Ru2ZrIn (space group Fm-3m) by r²SCAN → elastic constant (C11) 279 GPa, elastic constant (C12) 145 GPa, elastic constant (C44) 89.2 GPa